Simulation summary

compound  functional  remark  log₁₀(k_1/s⁻¹), forward step, per site with θ = 1 for each adsorbed reactant, T = 200 °C  log₁₀(k_1/s⁻¹), forward step, per site with θ = 1 for each adsorbed reactant, T = 300 °C  log₁₀(k_1/s⁻¹), forward step, per site with θ = 1 for each adsorbed reactant, T = 400 °C  log10 of the reverse rate coefficient in s⁻¹ per surface site at 300 °C, for unit coverages of the reacting species
reaction of adsorbed Al(CH₃)₂ with adsorbed RuCl₄ to form adsorbed Al(CH₃)₂Cl and RuCl₃ on Ru(0001)  harmonic transition-state theory on r2SCAN+rVV10//rev-vdW-DF2  the same calculation in rev-vdW-DF2 missed its lab check on barriers; only an estimate, as no saddle converged  7.4  8.3  8.9  11.6
Langmuir–Hinshelwood step AlF(a) + H(a) → Al(a) + HF(a) on the (321) face of Mo  harmonic transition-state theory on optB88-vdW//rev-vdW-DF2  the same calculation in rev-vdW-DF2 missed its lab check on barriers  -11.8  -7.4  -4.3  10.6